With DFT-r2SCAN, we obtain for La₃NTe₃ (Pnma, #62) a volume of 31.9 Å³ per atom. Calculations on Na8SiO6 (P63cm) with DFT-r2SCAN yield a volume of 13.7 Å³ per atom. With DFT-r2SCAN, we obtain for BaZnAl₄Si₂ (R3m, #160) a volume of 22.3 Å³ per atom. Calculations on TiTaReAu (P4/nmm, #129) with DFT-r2SCAN yield a volume of 16.3 Å³ per atom. Calculations on Ti6NiPd (P4mm) with DFT-r2SCAN yield a volume of 15.8 Å³ per atom. Calculations on LaBi10AuTa4O28 (P1) with DFT-r2SCAN yield a volume of 14.8 Å³ per atom. Calculations on W7Mo4Tc2Pb (P4/nmm) with r2SCAN+rVV10 yield a volume of 16.4 Å³ per atom. With PBE0, we obtain for Ca₅Sc₂O₈ (C2/m, #12) a volume of 13.7 Å³ per atom. With optB86b-vdW, we obtain for WMoAs4Te4 (Pmma) a volume of 26.0 Å³ per atom. With DFT-PBEsol, we obtain for CsMg₂Cu₃P₂ (R-3m, #166) a volume of 21.3 Å³ per atom. With r2SCAN+rVV10, we obtain for CdSiAsP (I212121) a volume of 22.3 Å³ per atom. Calculations on Ni₂CuB₂ (P-3m1, #164) with DFT-r2SCAN yield a volume of 9.4 Å³ per atom.